BO₂N, two-dimensional (2D) nanosheet by rev-vdW-DF2 (remark: without LO-TO splitting) → highest zone-center phonon 1282 cm-1
Sc₂AlN₃ (P-3m1, trigonal), [0001] axis strained uniaxially by -1.6% by GGA-PBEsol → calculated smallest direct gap 1.685 eV
zinc-blende SiC, under biaxial strain of +1% in the (001) plane by EDIP (force field) → lowest optical phonon at the zone centre (negative if imaginary) 1079 cm⁻¹
SrAl₆ZrO₁₂ (C2, monoclinic), under biaxial strain of -2% in the (100) plane by rigid-ion Morse (force field) → energy relative to the unstrained cell 4.717 meV/atom, mean in-plane stress, positive in tension -3.415 GPa
Fe₃Zn (Pm-3m, cubic), at the lattice parameters of Fe₃Ag by PET-OMat-S (machine-learned potential) → bulk modulus 133 GPa
PbTiCO (P3m1) by GGA-PBE → calculated band gap 0.00 eV
IrCo₂Pt (I-4m2, tetragonal), under biaxial strain of -1% in the (100) plane by GGA-PBEsol → lattice constant c 7.374 Å, density 16.91 g/cm³, mean distance to the nearest neighbour 2.581 Å, shortest distance from Pt to its first shell of neighbours 2.591 Å, longest distance from Pt to its first shell of neighbours 2.610 Å, strain normal to the (100) plane 1.118 %
CdTaVO6 (P-1), P-1 order with 67% unlike pairs by GGA-PBEsol (remark: doubtful) → hole mass (harmonic mean over directions) 1.369 m_e
ordered In₀.₅Al₀.₁₂₅Ga₀.₃₇₅P₀.₇₅As₀.₂₅ (Pm, monoclinic) by HSE06@PBE → calculated smallest direct gap 0.834 eV
beta-Sn₃N₄ by GGA-PBE → volume 17.0 Å³/atom
In₇P₆As (R3m, rhombohedral), under biaxial strain of +1.6% in the (0001) plane by PET-OMat-S (machine-learned potential) → volume 27.5 Å³/atom
NbTiSi₄ (C2/m, monoclinic), under biaxial strain of -0.75% in the (001) plane by r²SCAN → lattice constant a 13.70 Å, lattice constant b 3.503 Å, lattice constant c 7.208 Å, density 4.861 g/cm³, mean distance to the nearest neighbour 2.488 Å, shortest distance from Si to its first shell of neighbours 2.348 Å
Ge₃HfO₈ (Immm, orthorhombic), [010] axis strained uniaxially by -1.5% by HSE06@PBE → calculated band gap 3.48 eV
MnO (P4₂/mmc, tetragonal) by GGA-PBE (remark: not the ground state) → magnetic moment 1.74 μB/atom
Cu2AlGaO4 (P-3m1) by GGA-PBEsol → formation energy -1.74 eV/atom
NaGa₄ (I4/mmm, tetragonal), under biaxial strain of -3.6% in the (001) plane by MACE-MPA-0 (machine-learned potential) (remark: without LO-TO splitting) → highest zone-center phonon 222 cm-1
Cu2V2O7 (C2/m) by LDA+U (remark: doubtful) → magnetic moment 0.18 μB/atom
W4S3Se5 (P3m1), +1% biaxial strain in the (0001) plane by GFN1-xTB (tight binding) → hole mass (harmonic mean over directions) 0.719 m_e, energy relative to the unstrained cell 2.388 meV/atom, mean in-plane stress, positive in tension 2.083 GPa
Cd6S3SeTe2 (P3m1) by Stillinger-Weber (force field) → shear modulus (Hill average) 28.67 GPa, Young's modulus (Hill average) 72.50 GPa, elastic constant C11 87.70 GPa, elastic constant C12 32.24 GPa, elastic constant C13 30.56 GPa, elastic constant C33 99.95 GPa
ordered Rb₀.₅Na₀.₅H (P4/mmm, tetragonal) by PBE+SOC → formation energy -0.18 eV/atom
Ga₃B₂P₅ (R3m, rhombohedral) by PET-OMAD-S (machine-learned potential) → formation energy -0.19 eV/atom
ZrHf3Si4 (Pmm2), on the lattice of ZrTi3Si4 by DFT-LDA → density of states within about 0.2 eV of the Fermi level 0.379 states/eV per atom
Ba₃Ti₂SnO₉ (Cmmm, orthorhombic), [100] axis strained uniaxially by -2.4% by GGA-PBE → energy relative to the unstrained cell 6.357 meV/atom, uniaxial stress, positive in tension -6.355 GPa
Sn₃SSe₅ (P3m1, trigonal), under biaxial strain of -2% in the (0001) plane by SevenNet-0+D3(BJ) (machine-learned potential) → volume 23.9 Å³/atom
Zr₄Ti₂NbN₇ (R-3m, rhombohedral) by GGA-PBEsol (remark: doubtful: it includes the strain energy of another functional's geometry) → formation energy -1.88 eV/atom
ordered ZnS₀.₅Se₀.₅ (Cm, monoclinic) by PET-OMAD-S (machine-learned potential) → formation energy -0.74 eV/atom
SrAgMnAs2 (I-4m2), on the lattice of SrCuMnAs2 by r²SCAN → magnetic moment 0.81 μB/atom
Sr₂PbTiO₆ (P4/mmm, tetragonal) by GGA-PBEsol → electron effective mass 0.22 m_e
fcc Pd by r²SCAN → lattice constant a 3.912 Å, density 11.81 g/cm³, mean distance to the nearest neighbour 2.766 Å, shortest distance from Pd to its first shell of neighbours 2.766 Å, longest distance from Pd to its first shell of neighbours 2.766 Å [measured: a = 3.89 Å (cubic), density = 12.023 g/cm³ (296 K, annealed)]
ordered Hf₀.₅Ti₀.₅RuO₄ (P2/m, monoclinic), [100] axis strained uniaxially by +1.2% by r²SCAN → longest distance from Ti to its first shell of neighbours 1.994 Å, mean transverse strain -0.477 %
ordered Cd₀.₂₅Hg₀.₂₅Zn₀.₅S (Cm, monoclinic) by AM05 → transverse speed of sound in a polycrystal 2.041 km/s, elastic Debye temperature 241.8 K
TiReS₄ (P-6m2, hexagonal) by MACE-MPA-0 (machine-learned potential) (remark: doubtful: it includes the strain energy of another functional's geometry) → formation energy -0.70 eV/atom